Computed values

r2SCAN+rVV10 run on YXeBr3 (I4132) finished: density = 3.97 g/cm³, cohesive energy = 3.49 eV/atom
DFT-r2SCAN run on Na5AuBi2 (C2/m) finished: density = 4.99 g/cm³, energy above competing phases = 11 meV/atom, cohesive energy = 2.14 eV/atom